Calculated properties

## Na-doped antipolar orthorhombic Pbca ZrO2 with 6.25% Na on the cation sites and 4.69% charge-compensating O vacancies on the O sites, stress-free, one quasi-random Zr30Na2O61 cell
r²SCAN+rVV10 results
effective coordination of Na atoms: 5.3
average bond distance of Na to its bonded neighbors: 2.337 angstrom
effective coordination of Zr atoms: 6.5
average bond distance of Zr to its bonded neighbors: 2.135 angstrom
effective coordination of O atoms: 3.4
average bond distance of O to its bonded neighbors: 2.139 angstrom